TaPd9Sb2 [P4/mmm]
functional: PBEsol+SOC
density of states within about 0.4 eV of the Fermi level: 0.535 states/eV per atom

monoclinic NbTaSc₂O₈ [P2]
functional: HSEsol
theoretical widest gap near the Fermi level: 5.265 eV
theoretical gap between filled and empty levels: 5.265 eV